Simulation summary

According to HSE06+D3, a 2D sheet of PbZnTe2 in P3m1 (2L) (remark: doubtful) has an ionisation energy of 5.59 eV. At the LDA level, a sheet of In2S3 in Cm (2 layers) (remark: doubtful) shows an ionisation energy of 6.61 eV. According to TM, the (100) surface of α-cristobalite GeO2 in P41212 (12.5 Å film) has an ionisation energy of 8.02 eV. At the r2SCAN level, BaAl2Te4 (100) in P4/nbm (4.2 Å thick film) shows an ionisation energy of 5.46 eV. According to r2SCAN, Ga2AlP2Sb (010) in Cm (4.0 Å thick film) has an ionisation energy of 5.64 eV. At the PBEsol level, the (100) surface of Ga3N2P in Imm2 (10.2 Å film) shows an ionisation energy of 5.50 eV. According to LDA, K3Cl2I (11-20) in P-3m1 (9.2 Å thick film) has an ionisation energy of 5.45 eV. At the HSE06 level, ordered Sc0.6Ga0.4N (010) in Immm (8.9 Å thick film) shows an ionisation energy of 4.59 eV. According to r²SCAN+rVV10, rock-salt lead telluride (110) (6.8 Å thick film) has an ionisation energy of 4.56 eV. As measured, PbTe (Fm-3m) has an ionisation energy of 4.9 eV (photoemission threshold). According to HISS+SOC, a sheet of WTe2 has an ionisation energy of 4.75 eV. According to r2SCAN, the (010) surface of Ga2Al3AsSb4 in Cm (4.3 Å film) has an ionisation energy of 5.35 eV. According to HSE06@PBE, a neutral Se-on-Sn antisite defect (next to 5 S and 1 Se) in a sheet of Sn3S4Se2 (27 atoms per supercell) has an ionisation energy of 6.64 eV.